r2SCAN meta-GGA gives the (112) surface of Ni3CuZn4 (space group I4/mmm) (no spin) a surface energy of 1.82 J/m².

r2SCAN meta-GGA gives Tb<sub>4</sub>Ru<sub>7</sub>Si<sub>6</sub> (space group Im-3m) a formation energy of -0.74 eV per atom.

r2SCAN meta-GGA gives Ca<sub>16</sub>Hf<sub>15</sub>TeO<sub>48</sub> (space group P1) an energy above competing phases of 28 meV/atom.

r2SCAN meta-GGA gives BiHf<sub>4</sub>Zr<sub>3</sub>O<sub>16</sub> (space group P1) a density of 8.71 g/cm³, an energy above competing phases of 46 meV/atom and a cohesive energy of 7.16 eV/atom.

r2SCAN meta-GGA predicts that a neutral Al vacancy in Hf3Al3C (space group Fd-3m) has a change of the net moment by a vacancy of 0.00 μB.

r2SCAN meta-GGA gives Y3Ni11 (space group Fm-3m) a volume of 14.2 Å³ per atom.

r2SCAN meta-GGA predicts that Zr<sub>4</sub>CN (space group I4<sub>1</sub>md) has a density of 6.49 g/cm³, an energy above competing phases of 33 meV/atom, a cohesive energy of 6.89 eV/atom and a states at Fermi level of 0.62 per eV per atom.

r2SCAN meta-GGA gives Ir<sub>3</sub>Si<sub>4</sub> (space group Pnma) a volume of 14.5 Å³ per atom.